crystal & space group & theory & work function [eV] \\
\hline
InCu$_{5}$Sc$_{12}$(110) & No. 71 & r²SCAN & 3.57 \\